DFT results

Task: estimate the r²SCAN+rVV10 result for Cl2 I2 Ta1 [Immm].
Answer: Ta–Cl nearest-neighbor distance 2.32 angstrom and Ta–I nearest-neighbor distance 2.75 angstrom

Task: estimate the r2SCAN result for Ag3 F7 Sn1 [Cm].
Answer: frequency of the most intense IR-active phonon 265 cm^-1, IR intensity of the most intense mode 320 km/mol, sum of infrared (IR) band intensities 2157 km/mol and ω$_{LO}$,max 571 cm^-1